Calculated properties

amorphous Al2O3 with 7.2 OH per nm², surface Al atom (bonded to 5 O, and to N of the adsorbate; 1.8 Å below the adsorbate-free surface's top heavy atom) beside intact adsorbed SiH3(NEt2), coverage 0.90 per nm² by PBEsol ΔSCF on r2SCAN+rVV10 geometries (remark: its lab check passed, but had no case like this; one small patch, and a learned potential made the glass; the surface is metastable, as it has a lower form; its calibration, in a metal, may not carry over) → EB(Al 2p3/2) (adsorbate-free surface E_vac = 0, calibrated to one experimental line) 79.57 eV